Computed values

r²SCAN run on diffusion of N along the Σ9 (221)[11̄0] symmetric tilt grain boundary of fcc Rh (remark: this method missed its lab check) finished: segregation energy, E_seg, with respect to the most stable bulk site in Rh (negative for attraction) = -1.09 eV